Calculated properties

We ran r2SCAN on bismuth substituting for tin (BiSn) (next to 4 Sn) in rhombohedral SiSn (space group R3m, No. 160) (substituted fraction x = 1/16) and found that its DOS within ~0.4 eV of EF is 0.162 states/eV per atom.
We ran LDA on orthorhombic Ta2NbGe6 (space group C222, No. 21) and found that its DOS within ~0.4 eV of EF is 0.339 states/eV per atom.
When rhombohedral ScTiH4 (space group R-3m, No. 166) is calculated with PBE, the DOS within ~0.4 eV of EF is 0.325 states/eV per atom.
We ran vdW-DF-cx on bromine substituting for selenium (BrSe) (next to 3 Ti) in trigonal TiSnSe4 (space group P-3m1, No. 164) (substituted fraction x = 1/16) and found that its DOS within ~0.4 eV of EF is 0.295 states/eV per atom.
When trigonal Zr10AlGaSn6 (space group P-31m, No. 162) is calculated with PBE, the DOS within ~0.4 eV of EF is 0.624 states/eV per atom.
When neutral antisite molybdenum on the tungsten sublattice (MoW) in tetragonal WMoN (space group I-4m2, No. 119) (simulation box of 30 atoms) is calculated with LDA, the DOS within ~0.4 eV of EF is 0.629 states/eV per atom.
We ran PBE on TaNbVN3 (space group P3m1) and found that its DOS within ~0.4 eV of EF is 0.148 states/eV per atom.
We ran r2SCAN on ThNiIn (space group P31m) and found that its DOS within ~0.4 eV of EF is 0.567 states/eV per atom.